Simulation summary

Au₃Ba [P6/mmm, No. 191], element: Au / r²SCAN, with a core hole / mean Au 4f7/2 core-level binding energy from core-hole calculations 84.40 eV / ΔE_B of Au 4f7/2 (max − min over sites) 0.00 eV